First-principles data

PET-OMat-S (machine-learned potential) predicts that the indium gallium arsenide In2GaAs3 [P3m1] (constrained to the In2GaP3 lattice) (remark: without LO-TO splitting) has a top zone-centre optical mode of 272 cm⁻¹.
PBEsol gives HfZrS4 [P-4m2] (remark: without LO-TO splitting) a top zone-centre optical mode of 381 cm⁻¹.
PBEsol predicts that PtHgSi [F-43m] (remark: without LO-TO splitting) has a top zone-centre optical mode of 170 cm⁻¹.
PBE predicts that the cobalt nickel telluride CoNiTe2 [P-3m1] (under uniaxial strain of +1% in the [0001] direction) (remark: without LO-TO splitting) has a top zone-centre optical mode of 195 cm⁻¹.
PET-MAD-S 1.6 (machine-learned potential) gives ScH2F [P4/mmm] (remark: without LO-TO splitting) a top zone-centre optical mode of 1396 cm⁻¹.
GFN1-xTB (tight binding) predicts that the tungsten molybdenum tin sulfide W2MoSnS8 [P-6m2] (remark: doubtful: it relaxed to a cell whose proportions differ from the given one's by over 8%; without LO-TO splitting) has a top zone-centre optical mode of 431 cm⁻¹.
WC gives SrCaPBr [P4/mmm] (remark: without LO-TO splitting) a top zone-centre optical mode of 213 cm⁻¹.
PBEsol predicts that the Ag-Cu-In compound AgCu2In [F-43m] (remark: without LO-TO splitting) has a top zone-centre optical mode of 176 cm⁻¹.
PET-OMat-S (machine-learned potential) predicts that the gold yttrium telluride AuYTe2 [R3m] (remark: without LO-TO splitting) has a top zone-centre optical mode of 209 cm⁻¹.
GFN1-xTB (tight binding) predicts that In3PAs2 [I-4m2] (biaxially strained by +1.5% in the (001) plane) (remark: without LO-TO splitting) has a top zone-centre optical mode of 323 cm⁻¹.
PBE+D3(BJ) gives the zinc aluminum tin oxide ZnAl2SnO6 [P-3m1] (biaxially strained by -1% in the (0001) plane) (remark: without LO-TO splitting) a top zone-centre optical mode of 868 cm⁻¹.
PET-OMat-S (machine-learned potential) predicts that the Fe-Co-Mn compound Fe3Co10Mn [P3m1] (remark: without LO-TO splitting) has a top zone-centre optical mode of 269 cm⁻¹.